HSE06 on r²SCAN+rVV10 geometries run on P21/c ZrO2 with 6.25% of the cations replaced by Sc, charge-balanced by O vacancies at 1.56% site concentration, clamped to the polar phase's (111) plane at +1% biaxial strain, in its own lowest orientation, one quasi-random Zr30Sc2O63 cell (remark: not checked against measurements) finished: computed band gap Eg (counting any defect levels) = 5.02 eV
PBEsol run on layered hexagonal (held flat) Al0.67Sc0.33N with Ge on 6.25% of the cation sites and compensating vacancies on 2.08% of the cation sites, stress-free, one quasi-random Al28Sc16Ge3N48 cell (remark: the same calculation in HSE06 missed its lab check) finished: computed band gap Eg (counting any defect levels) = 1.90 eV
LDA run on perovskite CaZrO3, (001) film at -3% biaxial strain, space group P21/m (remark: not checked against measurements) finished: computed band gap Eg = 3.99 eV
HSE06 on r²SCAN+rVV10 geometries run on monoclinic (P21/c) ZrO2 with Sr on 3.12% of the cation sites and compensating vacancies on 1.56% of the O sites, clamped to the polar phase's (001) plane at -1% biaxial strain, in its own lowest orientation, one quasi-random Zr31SrO63 cell (remark: not checked against measurements) finished: computed band gap Eg (counting any defect levels) = 5.26 eV
HSE06 run on wurtzite Ga0.75Sc0.25N containing 16.7 at.% indium relative to total cations, stress-free, one quasi-random Ga28Sc12In8N48 cell (remark: this method missed its lab check) finished: computed band gap Eg (counting any defect levels) = 3.05 eV
HSE06 on r²SCAN+rVV10 geometries run on Al0.75Sc0.25N with 16.7% cation-site Ga doping in the layered-hexagonal (h-BN-type) phase, layers held planar, clamped to the wurtzite phase's (0001) plane at -1% biaxial strain, one quasi-random Al28Sc12Ga8N48 cell (remark: this method missed its lab check) finished: computed band gap Eg (counting any defect levels) = 3.07 eV
HSE06 on r²SCAN+rVV10 geometries run on antipolar Pbca-ZrO2 with 3.12% of the host cations replaced by magnesium and 1.56% of the oxygen sites left vacant to compensate, clamped to the polar phase's (111) plane at 0% biaxial strain, in its own lowest orientation, one quasi-random Zr31MgO63 cell (remark: not checked against measurements) finished: computed band gap Eg (counting any defect levels) = 5.20 eV
HSE06 on r²SCAN+rVV10 geometries run on 180° domain wall on the (11-20) plane in wurtzite CuI, the armchair inversion boundary, at -3% biaxial strain across the polar axis (remark: not checked against measurements; small changes of the gap are unreliable) finished: computed band gap Eg (of a single domain, on the supercell's k-mesh) = 2.61 eV, computed band gap Eg (with the walls, on the supercell's k-mesh) = 2.54 eV, valence-band edge shift with respect to the single domain = -0.04 eV, ΔEc relative to a single domain = -0.12 eV
HSE06 on r²SCAN+rVV10 geometries run on Gd–Ti co-doped polar o-phase Hf0.5Zr0.5O2 (Pca2_1) with Gd on 6.25% and Ti on 3.12% of cation sites, compensated by vacancies on 1.56% of O sites, stress-free, one quasi-random Zr15Hf14Gd2TiO63 cell, uniform polarization reversal through the tetragonal structure (remark: 4f levels left out) finished: computed band gap Eg (at the transition state) = 4.51 eV
r2SCAN run on wurtzite GaN with Be on 12.5% of the cation sites and Sn on 12.5% of the cation sites, stress-free, one quasi-random Ga36Be6Sn6N48 cell (remark: the same calculation in HSE06 missed its lab check) finished: computed band gap Eg (counting any defect levels) = 1.54 eV
r2SCAN run on polar orthorhombic (Pca21) Hf0.5Zr0.5O2 with La on 6.25% of the cation sites and Ta on 6.25% of the cation sites, (001) film at -2% biaxial strain, one quasi-random Hf14Zr14La2Ta2O64 cell (remark: not checked against measurements) finished: computed band gap Eg (counting any defect levels) = 4.12 eV
HSE06 on r²SCAN+rVV10 geometries run on t-phase HfO2 (P42/nmc) doped with 12.5% Sc (cation-site basis) and 6.25% F (anion-site basis), stress-free, one quasi-random Hf28Sc4O60F4 cell (remark: not checked against measurements; the tetragonal cell is distorted, and is tetragonal only on average) finished: computed band gap Eg (counting any defect levels) = 6.14 eV
HSE06 on r²SCAN+rVV10 geometries run on polar orthorhombic (Pca21) HfO2 with Nd on 6.25% of the cation sites and compensating vacancies on 1.56% of the O sites, stress-free, one quasi-random Hf30Nd2O63 cell, uniform polarization reversal through the tetragonal structure (remark: the tetragonal structure is distorted; 4f levels left out) finished: computed band gap Eg (at the transition state) = 5.90 eV
HSE06 run on Al-doped m-Hf0.5Zr0.5O2 (space group P21/c), 6.25 cat.% Al, with 1.56% compensating and 1.56% uncompensated vacancies on the O sites, stress-free, one quasi-random Hf15Zr15Al2O62 cell (remark: not checked against measurements) finished: computed band gap Eg (counting any defect levels) = 1.96 eV
HSE06 run on P21/c Hf0.5Zr0.5O2 with 6.25% of the cations replaced by Sm, charge-balanced by O vacancies at 1.56% site concentration, stress-free, one quasi-random Hf15Zr15Sm2O63 cell (remark: not checked against measurements; 4f levels left out) finished: computed band gap Eg (counting any defect levels) = 5.42 eV
r²SCAN+rVV10 run on polar orthorhombic (Pca21) HfO2 with Lu on 12.5% of the cation sites and Nb on 12.5% of the cation sites, stress-free, one quasi-random Hf24Lu4Nb4O64 cell (remark: not checked against measurements) finished: computed band gap Eg (counting any defect levels) = 3.34 eV